compound, method, remark, activation energy from the adsorbed reactant [eV]
cyclo[C(CH3)(NCH3)N(CH3)Si](ads) → SiC(CH3)(NCH3)2(ads) on Ru(10-11), RPBE//rev-vdW-DF2, "a pose with a barely broken bond is lower; only an estimate, as no saddle converged; further bonds break past the saddle", 1.99